formula & symmetry & case & method & remark & relaxation volume (charge +2, Fermi level at the valence band top) [Å³] & relaxation volume (charge +2, Fermi level at the conduction band bottom) [Å³] \\
\hline
alpha-Al2O3 & R-3c & Ca on Al's site next to interstitial H, in its lowest form at each charge & DFT-r2SCAN & not checked against measurements & 16.9 & 32.8 \\